DFT results

Calculations on K$_3$GdF$_6$ in P2$_1$/c with vdW-DF3-opt2 yield a spin moment of Gd of 6.78 μB.
With RPBE, we obtain for Gd$_5$Si$_3$ in P6$_3$/mcm a spin moment of Gd of 7.20 μB.